Computed values

At the HISS level, interstitial H near SiO2-covered polar faces of Al0.25Ga0.75N (3.4 Å into the Al0.25Ga0.75N from interface 1, the metal face, (0001), of Al0.25Ga0.75N against SiO2, bonded to 1 N at charge +1, bonded to 2 Al + 1 Ga at charge -1) (remark: one site in one model; its depth differs with its charge; the same calculation in HSE06 missed its lab check) shows an energy of the +1/-1 transition level relative to the valence-band edge of Al0.25Ga0.75N of 3.24 eV.

According to HSE, a Ga dangling bond (backed by three N) with added SH near the interface of Al2O3 on Al0.25Ga0.75N(0001) (0.8 Å into the Al0.25Ga0.75N from interface 1, the Ga face, (0001), of Al0.25Ga0.75N against Al2O3) (remark: one site in one model; a lower structure may be missing; the passivant also bonds to other atoms; the passivant doesn't stay bonded at the defect; the defect moves or rebonds away from this site; a nearby site is lower; a lower state of another sort isn't counted; its depth differs with its charge; this method missed its lab check) has an energy of the +1/0 transition level relative to the valence-band edge of Al0.25Ga0.75N of 1.47 eV.

According to TASK, interstitial H near the interface of Si3N4 on the polar faces of Al0.25Ga0.75N (0.1 Å into the amorphous Si3N4 from interface 2, the N face, (000-1), of Al0.25Ga0.75N against Si3N4, bonded to 1 N at charge +1, bonded to 1 Si at charge -1) (remark: one site in one model; a metastable level in HSE06; the H stays a proton, with its electrons on the stack's own atoms; the same calculation in HSE06 missed its lab check) has an energy of the +1/0 transition level relative to the valence-band edge of Al0.25Ga0.75N of 3.57 eV and an energy of the 0/-1 transition level relative to the valence-band edge of Al0.25Ga0.75N of 2.05 eV.